formula	space group	case	theory	result
ScPtIn2	Cmcm	-	PET-MAD-S 1.6 (machine-learned potential)	frequency of the lowest Γ-point optical mode (negative values denote imaginary frequencies) 65.59 cm-1
Cs2Hg3Sn2S8	P-1	-	DFT-HSE06	bulk elastic modulus 9 GPa
BaAg4Sb2	P42/mnm	(100) surface, 12.7 Å film	DFT-r2SCAN	mean nearest-neighbour (NN) spacing 2.886 Å; geometric slab thickness excluding atomic radii 12.52 Å; separation of the closest pair of atoms 2.684 Å
sodium manganese silicate	Pc	-	mBEEF	maximum local spin moment 4.499 μ_B